Crystal	Symmetry	System	Method	Remark	Electron affinity (EA) [eV]	measured
MgCdSTe	P3m1	(11-20) surface, 8.6 Å film	PBEsol	-	3.96	-
(111) antifluorite K₂S surface	-	slab thickness = 8.3 Å	LDA	-	1.36	-
rhombohedral InGaSSe	R3m	freestanding sheet, layer count 3	PBE+D3	doubtful	5.37	-
(101̄0) hexagonal MgS surface	P6₃mc	slab thickness = 10.5 Å	PBE	-	3.97	-
(010) monoclinic ordered In₀.₇₅Ga₀.₂₅As surface	Cm	slab thickness = 4.2 Å	PBEsol	-	3.61	-
(101̄0) hexagonal InGa₂P₃ surface	P6₃mc	slab thickness = 6.8 Å	AM05	-	3.71	-
(112̄0) rhombohedral Sc₂CSe surface	R3̄m	slab thickness = 3.5 Å	revPBE	-	2.41	-
(100) orthorhombic LaSbO₄ surface	Pbcn	slab thickness = 8.1 Å	PBE	-	4.14	-
KMgBi	P4/nmm	(100) surface, 4.9 Å film	r²SCAN	-	2.01	-
(010) monoclinic ordered Ga₀.₇₅Al₀.₂₅N surface	Cm	slab thickness = 4.7 Å	PBE	-	3.90	-
(010) monoclinic Cd₂Hg₃Se₂Te₃ surface	Cm	slab thickness = 6.9 Å	HSEsol	-	4.06	-
(100) α-CdSO₄ surface	-	slab thickness = 9.9 Å	PBE	-	4.84	-
(101) tetragonal GeCu₂O₄ surface	I4̄2m	slab thickness = 4.1 Å	PBE	-	6.84	-
(010) monoclinic AlBNP surface	Cm	slab thickness = 6.1 Å	PBEsol	-	3.76	-
(010) monoclinic SnGe₂STe₂ surface	Cm	slab thickness = 4.2 Å	HSE06@PBE	-	3.68	-
(010) monoclinic ordered AlAs₀.₇₅Sb₀.₂₅ surface	Cm	slab thickness = 8.2 Å	PBEsol	-	4.33	-
(112̄0) trigonal ordered HgS₀.₅Se₀.₅ surface	P3m1	slab thickness = 6.5 Å	PBEsol+D3	-	4.23	-
NbNO	I41md	(110) surface, 9.7 Å film	HSE06@PBE	-	3.98	-
(001) β-Ag₂Te surface	P2₁/c	slab thickness = 15.2 Å	r²SCAN	-	4.28	-
In2GaAlN4	P3m1	(11-20) surface, 8.4 Å film	HSE06@PBE	-	4.36	-
(110) cubic NaI surface	Fm3̄m	slab thickness = 4.5 Å	PBEsol	-	2.33	NaI (Fm-3m): electron affinity 1.5 eV
2H-PbI₂	-	freestanding sheet, layer count 4	r²SCAN+rVV10	-	3.78	-
stishovite (SiO₂)	-	(110) slab, slab thickness = 11.9 Å	HSE06@PBE	-	3.25	SiO2 (phase not stated): electron affinity 0.9 eV
hexagonal BiTeCl	P6₃mc	freestanding sheet, layer count 3	r²SCAN+rVV10	doubtful	6.65	-
Li2ZrF6	P-31m	(10-10) surface, 12.9 Å film	LDA	-	2.24	-
Al₅GaSe₄S₂	-	freestanding sheet	LDA	doubtful	4.10	-
(100) orthorhombic ordered Zr₀.₅Ti₀.₅O₂ surface	Pmn2₁	slab thickness = 3.9 Å	PBEsol	-	3.37	-
InGaAs2	Pmn21	(100) surface, 4.2 Å film	LAK	-	3.50	-
In3AlP4	Cm	(010) surface, 8.3 Å film	PBE	-	3.92	-
(112̄0) trigonal InAlPSb surface	P3m1	slab thickness = 4.3 Å	HSEsol	-	3.51	-
HfSiO4	F-43m	(110) surface, 8.7 Å film	PBE0@PBE	-	4.30	-
(101̄0) trigonal Al₆As₅P surface	P31m	slab thickness = 12.0 Å	SCAN	-	3.80	-